Computed values

| formula | symmetry | theory | size of the Sb NMR quadrupolar coupling C_Q [MHz] | Sb NQR frequency ν_NQR (highest line) [MHz] |
|---|---|---|---|---|
| Pd3BiSb | C2/m, no. 12 | r2SCAN | 251 | 75.1 |